{"compound": "Cl on O's site in a stack of amorphous Al2O3 between W(110) electrodes with 6.2 more O per nm²", "system": "1.8 Å from the electrode's outer plane at interface 1, at a site bonded to 1 Al + 3 W, 8.8×10¹³ per cm²", "method": "r2SCAN", "remark": "one site in one model; the defect moves or rebonds away from this site; includes a wider rearrangement of the stack; another form of the defect shifts it differently; only its sign was checked against measurements", "ΔSBH for electrons (positive = increase in effective work function) [eV]": 0.78}
{"compound": "Hf-site Y in the TiN(111)/o-phase Hf₀.₅Zr₀.₅O₂/TiN(111) capacitor enriched in O by 5.6 atoms/nm²", "system": "2.9 Å from the electrode's outer plane at interface 1, at a site bonded to 7 O, 6.3×10¹³ per cm²", "method": "LAK", "remark": "one site in one model; the oxide holds a little charge at the Fermi level; only its sign was checked against measurements", "ΔSBH for electrons (positive = increase in effective work function) [eV]": 0.11}
{"compound": "extra O atom at an interstitial site in a stack of amorphous HfO₂ between TiN(001) electrodes", "system": "1.9 Å from the electrode's outer plane at interface 2, 8.6×10¹³ per cm²", "method": "LAK", "remark": "one site in one model; the defect moves or rebonds away from this site; includes a wider rearrangement of the stack; only its sign was checked against measurements", "ΔSBH for electrons (positive = increase in effective work function) [eV]": 0.51}
{"compound": "extra O atom at an interstitial site in a stack of amorphous Ta₂O₅ between TiN(001) electrodes", "system": "1.9 Å from the electrode's outer plane at interface 1, 8.6×10¹³ per cm²", "method": "LAK", "remark": "one site in one model; the defect moves or rebonds away from this site; another form of the defect shifts it differently; the oxide holds a little charge at the Fermi level; only its sign was checked against measurements", "ΔSBH for electrons (positive = increase in effective work function) [eV]": 0.07}
{"compound": "F on O's site in a stack of monoclinic HfO2(001) between Ti3AlC(001) electrodes", "system": "2.7 Å from the electrode's outer plane at interface 1, at a site bonded to 2 Hf + 1 Ti, 7.5×10¹³ per cm²", "method": "PBEsol", "remark": "one site in one model; the defect moves or rebonds away from this site; the oxide holds a little charge at the Fermi level; only its sign was checked against measurements", "ΔSBH for electrons (positive = increase in effective work function) [eV]": 0.06}
{"compound": "O_N substitution in the TaN(001)/amorphous HfO₂/TaN(001) sandwich", "system": "in the electrode's outer plane at interface 1, at a site bonded to 1 Hf + 5 Ta, 8.0×10¹³ per cm²", "method": "HSE06", "remark": "one site in one model; only its sign was checked against measurements", "ΔSBH for electrons (positive = increase in effective work function) [eV]": -0.08}
{"compound": "substitutional Cl_O in the a-Al₂O₃-based stack between TaN(001) electrodes, O excess 4.8 nm⁻²", "system": "2.0 Å from the electrode's outer plane at interface 1, at a site bonded to 2 Al + 1 Ta, 8.0×10¹³ per cm²", "method": "HSE06", "remark": "one site in one model; only its sign was checked against measurements", "ΔSBH for electrons (positive = increase in effective work function) [eV]": -0.18}
{"compound": "Si occupying one Mo lattice site in an a-Al₂O₃ stack with Mo(110) top and bottom electrodes and excess O at an areal density of 6.2 nm⁻²", "system": "in the electrode's outer plane at interface 1, at a site bonded to 6 Mo + 3 O, 8.9×10¹³ per cm²", "method": "HSE06", "remark": "one site in one model; only its sign was checked against measurements", "ΔSBH for electrons (positive = increase in effective work function) [eV]": 0.23}
{"compound": "C on O's site in a stack of orthorhombic Hf0.5Zr0.5O2 between W(001) electrodes with 6.0 more O per nm²", "system": "in the electrode's outer plane at interface 1, at a site bonded to 1 W + 2 Zr, 7.5×10¹³ per cm²", "method": "r2SCAN", "remark": "one site in one model; the defect moves or rebonds away from this site; only its sign was checked against measurements", "ΔSBH for electrons (positive = increase in effective work function) [eV]": -0.21}
{"compound": "Si_Al in the TiN(001)/a-Al₂O₃/TiN(001) stack with 5.2 excess O per nm²", "system": "2.2 Å from the electrode's outer plane at interface 1, at a site bonded to 1 N + 5 O, 8.6×10¹³ per cm²", "method": "r2SCAN", "remark": "one site in one model; only its sign was checked against measurements", "ΔSBH for electrons (positive = increase in effective work function) [eV]": -0.16}
{"compound": "F on O's site in a stack of monoclinic HfO2(010) between Pt(111) electrodes", "system": "2.4 Å from the electrode's outer plane at interface 1, at a site bonded to 2 Hf + 1 Pt, 9.4×10¹³ per cm²", "method": "HSE06", "remark": "one site in one model; run without spin; only its sign was checked against measurements", "ΔSBH for electrons (positive = increase in effective work function) [eV]": -0.14}
{"compound": "O vacancy in amorphous SiO₂ stack with TaN(001) electrodes and 4.0 extra O per nm²", "system": "3.9 Å from the electrode's outer plane at interface 2, in the amorphous SiO2, at a site bonded to 2 Si, 8.0×10¹³ per cm²", "method": "LAK", "remark": "one site in one model; only its sign was checked against measurements", "ΔSBH for electrons (positive = increase in effective work function) [eV]": -0.14}
{"compound": "interstitial H in the stack Ru(0001)/amorphous SiO₂/Ru(0001), with 1.1 additional O/nm²", "system": "1.1 Å from the electrode's outer plane at interface 1, 10.5×10¹³ per cm²", "method": "HSE06", "remark": "one site in one model; run without spin; only its sign was checked against measurements", "ΔSBH for electrons (positive = increase in effective work function) [eV]": 0.03}
{"compound": "extra H atom at an interstitial site in a stack of amorphous ZrO₂ between TiN(001) electrodes", "system": "1.8 Å from the electrode's outer plane at interface 1, 8.6×10¹³ per cm²", "method": "HSE06", "remark": "one site in one model; the oxide holds a little charge at the Fermi level; only its sign was checked against measurements", "ΔSBH for electrons (positive = increase in effective work function) [eV]": -0.14}
{"compound": "N substituting for O in a stack of monoclinic HfO₂(010) sandwiched between Mo(110) electrodes with 5.6 extra O atoms/nm²", "system": "1.7 Å from the electrode's outer plane at interface 1, at a site bonded to 2 Hf + 1 Mo, 9.4×10¹³ per cm²", "method": "PBEsol", "remark": "one site in one model; only its sign was checked against measurements", "ΔSBH for electrons (positive = increase in effective work function) [eV]": 0.04}
{"compound": "substitutional N_O in the a-SiO₂-based stack between TiN(001) electrodes, O excess 1.7 nm⁻²", "system": "1.9 Å from the electrode's outer plane at interface 1, at a site bonded to 2 Si + 1 Ti, 8.6×10¹³ per cm²", "method": "LAK", "remark": "one site in one model; only its sign was checked against measurements", "ΔSBH for electrons (positive = increase in effective work function) [eV]": 0.23}